transition-state theory on optB88-vdW//r²SCAN+rVV10 predicts that tricarbonyl(trimethylenemethane)ruthenium adsorbed on a full inhibitor layer of (dimethylamino)trimethylsilane (bound by SiMe3(NMe2) → SiC3H9* + C2H6N*; 1.3 per nm²) on bare (001) face of TiSi$_2$ in the C54 structure (Strukturbericht notation) (in-plane cell area 1.57 nm², pressure of the gas 10 Pa) (remark: not checked against measurements; the slab has a lower form; with estimated vibrations) has a log10 of the equilibrium fractional coverage by the intact molecule at 250 °C, ignoring reactions of -7.9.
r²SCAN + Boltzmann transport with electron-phonon scattering predicts that Zr$_2$NiP [P2$_1$/m] (short axis b, intermediate axis a, long axis c) (remark: this method missed its lab check on Hall coefficients for a constant mean free path; so anisotropic that a polycrystal's value can lie far from the mean) has an ordinary ⟨R$_H$⟩ (295 K, B → 0, orientation average) of 2.04 ×10⁻¹⁰ m³/C and a phonon-limited Hall mobility at 295 K from direction-averaged transport coefficients of 4.7 cm²/Vs.
ωB97M-V//ωB97X-D3(BJ) gives gaseous InH2Me (name: dihydrido(methyl)indium) (remark: not checked against measurements) a first vertical ionization energy of 9.82 eV, an adiabatic ionisation potential (AIP) of 8.72 eV, an EA (vertical) of 0.02 eV, an electron affinity (adiabatic) of 0.38 eV and a vertical detachment energy (VDE) of the anion of 1.03 eV.
DD-r²SCAN + one-dimensional multiphonon theory with HSE06 coupling predicts that interstitial germanium (Ge$_{i}$) in zinc-blende Si$_{0.5}$Ge$_{0.5}$ (ordered-alloy cell, N↑ − N↓ equivalent to 0 μB with defect charge +2 and 1 μB with defect charge +1) (remark: one charge is never the lowest (negative U); from an extrapolated curve; other routes probably dominate; depends on where the coupling is taken; such values missed their lab check badly, and real capture can be far faster) has an electron capture cross section by direct multiphonon emission at 300 K for the defect in charge state +2 of 1.7e-18 cm².